crystal; space group; system; functional; mean radial shift ⟨Δr⟩ of the defect's first neighbours (negative if inward) [Å]; maximum host-atom displacement [Å]
Ti4CN3; Pm-3m; neutral Ti-site vacancy (VTi) (next to 6 N), 32-atom supercell; PBEsol; 0.056; 0.056